DFT results

| compound | symmetry | system | theory | remark | result |
|---|---|---|---|---|---|
| HgS$_4$Zn$_3$ | Pm | (010) biaxial strain, ε = +2% | PET-OMAD-S (machine-learned potential) | - | strain energy per atom 6.191 meV atom⁻¹; avg. in-plane stress (+ = tension) 2.388 GPa |
| HfWO5 | Pm | +3% biaxial strain in the (100) plane | CHGNet 0.3.0 (machine-learned potential) | - | strain energy per atom 20.60 meV atom⁻¹; avg. in-plane stress (+ = tension) 7.111 GPa |
| KLiTe | P4/nmm | (001) biaxial strain, ε = -1% | PBEsol | - | strain energy per atom 0.668 meV atom⁻¹; avg. in-plane stress (+ = tension) -0.383 GPa |
| rock-salt RbBr | Fm-3m | +3% biaxial strain in the (110) plane | MACE-MPA-0+D3(BJ) (machine-learned potential) | - | strain energy per atom 5.135 meV atom⁻¹; avg. in-plane stress (+ = tension) 0.666 GPa |
| Fe$_2$Mn | Fmmm | (010) biaxial strain, ε = +0.8% | MEAM (force field) | - | strain energy per atom 1.356 meV atom⁻¹; avg. in-plane stress (+ = tension) 2.248 GPa |
| AlGaInSb$_3$ | P3m1 | [11-20] axis strained uniaxially by +1.2% | MACE-MPA-0 (machine-learned potential) | - | strain energy per atom 0.830 meV atom⁻¹; longitudinal stress in uniaxial tension (+) or compression (−) 0.692 GPa |
| BaSrTi2O6 | I4mm | +2.4% biaxial strain in the (001) plane, other dimensions held | MACE-MPA-0 (machine-learned potential) | - | strain energy per atom 16.72 meV atom⁻¹; avg. in-plane stress (+ = tension) 8.114 GPa |
| AlF3 | Pm-3m | +2% biaxial strain in the (001) plane, other dimensions held | r2SCAN+D3(BJ) | - | strain energy per atom 9.245 meV atom⁻¹; avg. in-plane stress (+ = tension) 6.324 GPa |
| HfMo2TiO8 | P2/m | +0.5% uniaxial strain along [001] | SevenNet-l3i5 (machine-learned potential) | - | strain energy per atom 0.100 meV atom⁻¹; longitudinal stress in uniaxial tension (+) or compression (−) 0.524 GPa |
| Y2Sc2InN5 | I4mm | +2% biaxial strain in the (001) plane, other dimensions held | PBE | - | strain energy per atom 12.32 meV atom⁻¹; avg. in-plane stress (+ = tension) 6.883 GPa |
| Li$_8$O$_6$W | R-3 | (0001) biaxial strain, ε = -1.5% | MACE-MPA-0 (machine-learned potential) | - | strain energy per atom 2.712 meV atom⁻¹; avg. in-plane stress (+ = tension) -3.232 GPa |
| AlGa$_3$P$_3$Sb | P3m1 | (10-10) biaxial strain, ε = +3% | PET-OMAD-S+D3(BJ) (machine-learned potential) | - | strain energy per atom 16.36 meV atom⁻¹; avg. in-plane stress (+ = tension) 3.972 GPa |
| CNNbV | P3m1 | (0001) biaxial strain, ε = -3% | PET-OMat-S (machine-learned potential) | - | strain energy per atom 33.83 meV atom⁻¹; avg. in-plane stress (+ = tension) -19.35 GPa |
| HfPtS$_4$ | P2/m | (100) biaxial strain, ε = +1% | vdW-DF-C09 | - | strain energy per atom 1.866 meV atom⁻¹; avg. in-plane stress (+ = tension) 1.510 GPa |
| Si$_8$TaW$_2$Zr | C222 | [100] axis strained uniaxially by -3% | PBEsol | doubtful | strain energy per atom 7.280 meV atom⁻¹ |
| MoReS4 | - | sheet, +0.5% uniaxial strain in its plane, at right angles to a shortest lattice vector | PET-OMAD-S (machine-learned potential) | - | strain energy per atom 0.226 meV atom⁻¹; σ$_{2D}$ (uniaxial, tensile positive) 0.512 N/m |